Calculated properties

AlGa2N3 (space group Imm2, No. 44), O_{i} (q = 0), 30-site supercell, all Δμ = 0 relative to the elemental phases by PBEsol -> defect formation energy 1.23 eV
fluorite-type niobium dihydride, V_{Nb} (q = 0), supercell of 24 atoms, under niobium-rich conditions by LDA (remark: doubtful: it includes the strain energy of another functional's geometry) -> defect formation energy 2.35 eV
3R-calcium disilicide (space group R-3m, No. 166), C_{i} (q = 0), -1.2% biaxial (0001) strain, 48-atom supercell, Si-rich conditions by r2SCAN -> defect formation energy 2.25 eV
Al4PAs2Sb (space group Pmm2), neutral Sb vacancy, 32-atom cell, from the pure elements by PBEsol -> defect formation energy 2.80 eV
ZB indium phosphide, V_{P} (q = 0), supercell of 32 atoms, under indium-rich conditions by LDA (remark: doubtful: it includes the strain energy of another functional's geometry) -> defect formation energy 2.61 eV
VSeTe (space group P-6m2, No. 187), Te_{Se} (q = 0), 24-site supercell, all Δμ = 0 relative to the elemental phases by PBE+D3(BJ) -> defect formation energy 0.57 eV
InScN2 (space group R-3m, No. 166), V_{N} (q = 0) (next to 3 In and 3 Sc), 32-site supercell, all Δμ = 0 relative to the elemental phases by r2SCAN -> defect formation energy 2.90 eV
HfOS (hafnium oxysulfide) (space group P2_13, No. 198), V_{O} (q = 0), 24-site supercell, all Δμ = 0 relative to the elemental phases by revPBE (remark: doubtful: it includes the strain energy of another functional's geometry) -> defect formation energy 5.37 eV